Simulation summary

With r2SCAN, we obtain for Zn at the Σ9 symmetric tilt grain boundary with [11̄0] tilt axis and (221) habit plane in fcc Cu (on a Cu site at a distance of 0.5 Å from the grain boundary plane, 1 solute atom per 0.77 nm² of boundary) (remark: this method missed its lab check) an E_seg vs. substitutional solute in bulk Cu (E_seg < 0: segregation favored) of -0.04 eV.